First-principles data

* Al3GaPN3 (Pm, no. 6): DFT-PBEsol density of states within about 0.2 eV of the Fermi energy 0.068 states/eV per atom, shear modulus (VRH average) 83.66 GPa, Young's modulus E in the Hill approximation 212.2 GPa, Poisson's ratio (Hill) 0.268, estimated Vickers hardness (empirical correlation) 12.63 GPa, speed of sound (longitudinal, polycrystalline) 8.457 km s⁻¹
* In3Pd2TiZr2 (Amm2, no. 38): DFT-PBEsol density of states within about 0.2 eV of the Fermi energy 0.800 states/eV per atom, spin polarisation near the Fermi level 6.58 %, max. atomic spin moment m_s 0.235 Bohr magnetons
* GaSnCu2P4 (I-4, no. 82): r2SCAN+D3(BJ) density of states within about 0.2 eV of the Fermi energy 0.449 states/eV per atom
* Ca2N2H (C2/c), on the lattice of Ba2N2H: DFT (r2SCAN) density of states within about 0.2 eV of the Fermi energy 0.605 states/eV per atom
* PdRuAs (F-43m, no. 216): PBEsol+SOC density of states within about 0.2 eV of the Fermi energy 0.474 states/eV per atom
* PtTe (R-3m, no. 166), +0.8% biaxial strain in the (0001) plane: HSE06+D3(BJ) density of states within about 0.2 eV of the Fermi energy 0.368 states/eV per atom, average v_F 10.10 10⁵ m/s, strain energy per atom 1.536 meV atom⁻¹, average in-plane stress (σ_xx + σ_yy)/2 (tensile > 0) 1.378 GPa
* Zr4B2SnGe (P-6m2): r2SCAN-L density of states within about 0.2 eV of the Fermi energy 0.312 states/eV per atom
* MgRhZnGa (F-43m): BEEF-vdW density of states within about 0.2 eV of the Fermi energy 0.382 states/eV per atom, average v_F 8.160 10⁵ m/s, intraband plasma frequency ω_p (isotropic average) 6.772 eV, direction-averaged resistivity scaling figure of merit (ρ_0λ) 8.773 10⁻¹⁶ Ω m²
* Ta3AsP2 (P-6m2, no. 187): mBEEF density of states within about 0.2 eV of the Fermi energy 0.156 states/eV per atom
* ordered Sc2P0.5As0.5Bi (P2/m, no. 10): WC density of states within about 0.2 eV of the Fermi energy 0.288 states/eV per atom
* VNb4N5 (Amm2, no. 38): SCAN+rVV10 density of states within about 0.2 eV of the Fermi energy 0.116 states/eV per atom
* TiHfAu (P-3m1): vdW-DF-cx density of states within about 0.2 eV of the Fermi energy 1.103 states/eV per atom